Computed values

Compound & Space group & Functional & Atomic volume [Å³/atom] \\
\hline
Ac$_{4}$Mn$_{3}$PdO$_{12}$ & R$\bar{3}$ & r2SCAN+U & 13 \\